First-principles data

PBE run on Zr2CN [P4/mmm, #123], constrained to the Ti2CN lattice finished: mean density of states in a window of roughly ±0.2 eV centred on EF = 0.219 states/eV per atom, Fermi velocity averaged over the Fermi surface = 8.405 10⁵ m/s
optB88-vdW run on CrNbZrN3 [Imm2, #44] finished: mean density of states in a window of roughly ±0.2 eV centred on EF = 0.463 states/eV per atom, electron spin polarization in an energy window around EF = 10.79 %, maximum atom-resolved spin moment = 2.370 μ_B
SCAN run on SiPb [F-43m, #216] finished: mean density of states in a window of roughly ±0.2 eV centred on EF = 0.059 states/eV per atom, relative energy E_rel (reference: I-4m2 structure) = -215.9 meV atom⁻¹
PBEsol run on GaAuSeTe [P3m1, #156] finished: mean density of states in a window of roughly ±0.2 eV centred on EF = 0.212 states/eV per atom, Fermi velocity averaged over the Fermi surface = 2.945 10⁵ m/s